Task: estimate the Meep, on r2SCAN with the gap of HSE06 result for CdI2-type SiS$_{2}$.
Answer: wire-grid extinction ratio (ER) at λ = 248 nm 9.6 dB and WGP transmittance at 248 nm 50 %

Q: What does Meep, on PBEsol give for LaHg2Bi [Fm-3m] (gap: HSE06, wavelength: 248, period: 100, width: 30, height: 150)?
A: The wire-grid extinction ratio (ER) at λ = 248 nm is 19.2 dB and the WGP transmittance at 248 nm is 48 %.

Task: estimate the Meep, on r2SCAN result for TiW$_{2}$Si$_{6}$ [C222].
Answer: wire-grid extinction ratio (ER) at λ = 248 nm 40.0 dB and WGP transmittance at 248 nm 42 %

Task: estimate the Meep, on r2SCAN with the gap of G0W0@r2SCAN result for cubic BaTiO3 [Pm-3m] (gap: G0W0, wavelength: 248, period: 100, width: 30, height: 150).
Answer: wire-grid extinction ratio (ER) at λ = 248 nm 25.6 dB and WGP transmittance at 248 nm 45 %

Q: What does Meep, on r2SCAN give for NaLi$_{3}$Sr$_{2}$Cd$_{12}$ [P-6m2]?
A: The wire-grid extinction ratio (ER) at λ = 248 nm is 10.5 dB and the WGP transmittance at 248 nm is 39 %.

Q: What does Meep, on r2SCAN give for Sc8RuAg2 [C2/m]?
A: The wire-grid extinction ratio (ER) at λ = 248 nm is 17.3 dB and the WGP transmittance at 248 nm is 41 %.

Q: What does Meep, on r2SCAN give for PrNiZn [P-62m]?
A: The wire-grid extinction ratio (ER) at λ = 248 nm is 20.9 dB and the WGP transmittance at 248 nm is 46 %.

Task: estimate the Meep, on r2SCAN result for G-phase MnAl$_{12}$.
Answer: wire-grid extinction ratio (ER) at λ = 248 nm 23.4 dB and WGP transmittance at 248 nm 67 %

Task: estimate the Meep, on r2SCAN result for Ruddlesden-Popper Sr$_{2}$FeO$_{4}$.
Answer: wire-grid extinction ratio (ER) at λ = 248 nm 4.3 dB and WGP transmittance at 248 nm 71 %

Task: estimate the Meep, on r2SCAN with the gap of HSE06 result for tetragonal spinel CdMn$_{2}$O$_{4}$.
Answer: wire-grid extinction ratio (ER) at λ = 248 nm 11.2 dB and WGP transmittance at 248 nm 67 %

Task: estimate the Meep, on r2SCAN result for GeSb3Se6 [R3].
Answer: wire-grid extinction ratio (ER) at λ = 248 nm 22.3 dB and WGP transmittance at 248 nm 47 %

Task: estimate the Meep, on r2SCAN result for Sc$_{6}$FeSb$_{2}$ [P-62m].
Answer: wire-grid extinction ratio (ER) at λ = 248 nm 27.3 dB and WGP transmittance at 248 nm 45 %

Task: estimate the Meep, on r2SCAN+U with the gap of HSE06 result for Cu$_{11}$O$_{2}$(AsO$_{4}$)$_{6}$ [P-1] (gap: HSE06, wavelength: 248, period: 100, width: 30, height: 150).
Answer: wire-grid extinction ratio (ER) at λ = 248 nm 9.4 dB and WGP transmittance at 248 nm 66 %

Task: estimate the Meep, on r2SCAN+rVV10 result for SbTeSe$_{3}$ [P2$_{1}$/m].
Answer: wire-grid extinction ratio (ER) at λ = 248 nm 21.6 dB and WGP transmittance at 248 nm 45 %

Task: estimate the Meep, on r2SCAN+U with the gap of HSE06 result for monoclinic CuMnO$_{2}$.
Answer: wire-grid extinction ratio (ER) at λ = 248 nm 24.4 dB and WGP transmittance at 248 nm 49 %

Task: estimate the Meep, on r2SCAN result for Ti$_{4}$CO [I4$_{1}$md].
Answer: wire-grid extinction ratio (ER) at λ = 248 nm 27.0 dB and WGP transmittance at 248 nm 47 %

Task: estimate the Meep, on r2SCAN with the gap of HSE06 result for Ca$_{2}$MnO$_{4}$ [I4/mmm].
Answer: wire-grid extinction ratio (ER) at λ = 248 nm 27.4 dB and WGP transmittance at 248 nm 47 %

Q: What does Meep, on r2SCAN give for Ruddlesden-Popper Sr$_{4}$Fe$_{3}$O$_{10}$?
A: The wire-grid extinction ratio (ER) at λ = 248 nm is 4.7 dB and the WGP transmittance at 248 nm is 62 %.

Task: estimate the Meep, on r2SCAN result for V$_{6}$MnSi [Pm-3].
Answer: wire-grid extinction ratio (ER) at λ = 248 nm 29.2 dB and WGP transmittance at 248 nm 54 %

Task: estimate the Meep, on r2SCAN+rVV10 result for AgAsSe$_{2}$ [R-3m].
Answer: wire-grid extinction ratio (ER) at λ = 248 nm 14.8 dB and WGP transmittance at 248 nm 47 %

Task: estimate the Meep, on r2SCAN result for Sr2Au5Zn5 [Cmmm].
Answer: wire-grid extinction ratio (ER) at λ = 248 nm 15.6 dB and WGP transmittance at 248 nm 40 %

Q: What does Meep, on r2SCAN+rVV10 with the gap of G0W0@r2SCAN give for ordered CdTe$_{0.75}$S$_{0.25}$ [Pmn2$_{1}$] (gap: G0W0, wavelength: 248, period: 100, width: 30, height: 150)?
A: The wire-grid extinction ratio (ER) at λ = 248 nm is 43.3 dB and the WGP transmittance at 248 nm is 41 %.

Task: estimate the Meep, on r2SCAN result for CaFe2O4-type NaRh$_{2}$O$_{4}$.
Answer: wire-grid extinction ratio (ER) at λ = 248 nm 32.5 dB and WGP transmittance at 248 nm 45 %

Q: What does Meep, on r2SCAN+U with the gap of HSE06 give for Cu$_{3}$SiO$_{4}$ [I-42m]?
A: The wire-grid extinction ratio (ER) at λ = 248 nm is 2.6 dB and the WGP transmittance at 248 nm is 87 %.